Simulation summary

Formula; System; Method; Lowest ω_opt(Γ) (< 0 if imaginary) [cm^-1]
half-Heusler LuNiBi; biaxially strained by -1.5% in the (001) plane; PBEsol; 129.0